Compound; Space group; Case; Functional; Remark; Result
In5PAs4; Imm2; -; HSE03; -; theoretical Eg 0.43 eV
AlCuPtMn; F-43m; (110) face, 6.4 Å film; HSE06; -; "DOS within ~0.2 eV of EF 0.278 states/eV per atom; electron spin polarization in an energy window around EF -12.64 %; highest spin moment of any atom 4.416 μ_B"
Pd12Sr; Immm; neutral nitrogen interstitial, 26-atom cell, Pd-rich; PBEsol; -; ΔEf 0.71 eV
RhSr2; -; film, in (111) orientation,, about 8 Å thick, with Ca for the outermost Sr; MS-B86bl; -; WF 2.46 eV
LaMg3; P63/mmc; -; r²SCAN; -; "cell length a 6.957 Å; lattice parameter c 5.245 Å; theoretical density 3.200 g/cm3; average distance from each atom to its closest neighbor 3.274 Å; minimum nearest-neighbour distance 3.243 Å"
FeSc5; C2/m; (110) face, 12.2 Å film; r²SCAN; -; DOS within ~0.2 eV of EF 1.300 states/eV per atom
SnGeSe4; Pc; neutral selenium vacancy defect (site 3 of 4), 36-atom cell; MS-B86bl; -; "theoretical widest DOS gap near the Fermi level EF 1.565 eV; theoretical energy gap between occupied and unoccupied states 1.565 eV"
CsNaPtAs2; C2/c; neutral Na vacancy, 30-atom cell, from the pure elements; PBEsol; -; ΔEf 1.23 eV
Cr4BiSe8; R-3m; -; PBEsol; -; "DOS within ~0.4 eV of EF 0.460 states/eV per atom; electron spin polarization in an energy window around EF 88.06 %; highest spin moment of any atom 2.972 μ_B"
Y3NiIn5; P31m; neutral In vacancy (12-fold site), 27-atom cell, from the pure elements; r²SCAN+rVV10; -; ΔEf 2.03 eV
In5ScN6; P3m1; neutral indium vacancy defect (site 5 of 5), 36-atom cell; HSE06; -; "total spin moment per cell 3 μ_B; highest spin moment of any atom 0.560 μ_B"
L12 Ni3Ge; -; -; r²SCAN; -; DOS within ~0.4 eV of EF 0.641 states/eV per atom
MgCa2Li4Si2N6; C2/m; bismuth atom occupying a silicon lattice site, 1 in 4; MACE-MPA-0 (machine-learned potential); -; substitutional energy 6.86 eV
LaCo2AsN; Cmcm; -; MACE-MPA-0 (machine-learned potential); -; cell volume per atom 14.2 Å³/atom
Cd8O2SeS5; Pm; -; r²SCAN; -; cell volume per atom 23.2 Å³/atom
GaZn2Y3; -; film, in (110) orientation,, about 8 Å thick, with In for the outermost Ga; HSE06; -; DOS within ~0.2 eV of EF 0.605 states/eV per atom
Zr2CoNiSb2; I-42d; (110) surface, 4.3 Å film; r²SCAN; -; "average distance from each atom to its closest neighbor 2.453 Å; film thickness measured between the outermost atomic centers 2.577 Å; minimum nearest-neighbour distance 2.310 Å"
Pt3PdY6La4; P1; -; PET-OMat-S (machine-learned potential); -; E_f -0.70 eV/atom
In2CS; P-4m2; -; HSE06; -; "elastic constant C44 46.76 GPa; Hill-averaged Poisson ratio 0.300; isotropic aggregate VP 5.097 km/s; transverse wave speed cT in a polycrystalline solid 2.724 km/s; Debye temperature from elastic constants 330.3 K"
GaO; Immm; -; PBEsol; -; "Voigt–Reuss–Hill shear modulus 51.83 GPa; modulus of elasticity (Hill average) 133.4 GPa; Hill-averaged Poisson ratio 0.287; isotropic aggregate VP 5.727 km/s; transverse wave speed cT in a polycrystalline solid 3.129 km/s; Debye temperature from elastic constants 436.9 K"
Cu2MgO3; Pmmn; chromium atom occupying a copper lattice site, 1 in 16; r²SCAN; -; highest spin moment of any atom 2.503 μ_B
FeCoNi2B2; Cm; Mn substituting for Co, 1 in 6; r²SCAN+rVV10; -; "DOS within ~0.4 eV of EF 0.637 states/eV per atom; electron spin polarization in an energy window around EF -56.58 %; total spin moment per cell 28.11 μ_B; highest spin moment of any atom 3.011 μ_B"
Al6Cu3Sr2; -; film, in (10-10) orientation,, about 13 Å thick (on the ordered crystal's own axes), with Ag for the outermost Cu; HSE06; -; theoretical Eg 0.00 eV
Pt2Co4MoTa; Amm2; iridium atom occupying a cobalt lattice site (site 2 of 2), 1 in 16; PBEsol; -; "DOS within ~0.4 eV of EF 0.853 states/eV per atom; electron spin polarization in an energy window around EF -7.82 %; total spin moment per cell 5.057 μ_B; highest spin moment of any atom 0.493 μ_B"
VTiO4; Pmc21; iron atom occupying a vanadium lattice site, 1 in 4; PBEsol; doubtful: the moment doesn't fit the electron count, so bands are partly filled on this k-mesh; "DOS within ~0.4 eV of EF 0.267 states/eV per atom; electron spin polarization in an energy window around EF -18.68 %; total spin moment per cell 5.391 μ_B; highest spin moment of any atom 3.363 μ_B"
Sc10Ge3Te3; P31m; arsenic atom occupying a germanium lattice site, 1 in 9; r²SCAN; -; "cell length a 8.220 Å; lattice parameter c 5.812 Å; mean dopant-site bond length (CN = 11) 3.037 Å; ΔV/V (per-atom volumes) -0.160 %"
Ni3Mn; P63/mmc; (0001) face, 8.1 Å film; r²SCAN; -; WF 4.53 eV
Mg2SrP2; P-3m1; -; HSE06; -; cell volume per atom 23.1 Å³/atom
IrMn5; P-62m; (10-10) face, 3.8 Å film; LDA; doubtful; "DOS within ~0.2 eV of EF 1.431 states/eV per atom; electron spin polarization in an energy window around EF 33.59 %; highest spin moment of any atom 1.921 μ_B"
Ga2Cu2LaMg; P-3m1; (11-20) face, 8.5 Å film; LDA; -; WF 4.00 eV
ZnSi2O5; Cmcm; (001) surface, 14.6 Å film; rigid-ion Morse (force field); -; surface energy σ 1.08 J/m^2
Ga8Ni3CoBa4; Cm; -; PBEsol+DMFT; -; "largest persistent d-electron local moment in the paramagnet 0.315 μ_B; largest instantaneous d-electron local moment 1.418 μ_B; m*/m_band 1.188"